Crystal & Symmetry & System & Method & Remark & Result \\
\hline
Ti$_{5}$Si$_{3}$ (pentatitanium trisilicide) & P6$_{3}$/mcm, hexagonal & vacancy-mediated platinum diffusion, on Ti's site, paired with a vacancy of Ti & PBEsol on r2SCAN geometries & not checked against measurements; a lower electronic state may exist & solute–vacancy binding energy (positive = attractive) 0.55 eV \\
bond scission of adsorbed CH$_{3}$OH that gives CH$_{3}$* and OH* on the Al-terminated (100) surface of RuAl & - & - & RPBE//rev-vdW-DF2 & not checked against measurements & Δ$_{r}$E for separately adsorbed species -1.71 eV \\
gaseous NiCl2(C2H4) & - & name: dichloro(ethylene)nickel & ωB97M-V without VV10//ωB97X-D3(BJ) & not checked against measurements & average static electronic dipole polarizability 12.0 Å³ \\
a-Si$_{3}$N$_{4}$ with 4.3 NH$_{2}$/nm² and 4.3 NH/nm² & - & reaction C2H3O2* + H* → CH4 + CO2* at a full inhibitor layer of acetic acid (bound by AcOH + NH2* → C2H3O2* + NH3; 4.3 per nm²), 1.16 nm² cell & r2SCAN+rVV10 & one patch of a glass that a learned potential made; the slab has a lower form & d$_{TS}$(H–C) of the bond formed in the reaction 1.22 Å; transition-state distance of the cleaved C-C bond 2.05 Å; N–H separation at the saddle point for the bond that breaks 1.67 Å; TS imaginary frequency (lower bound) 734 cm^-1 \\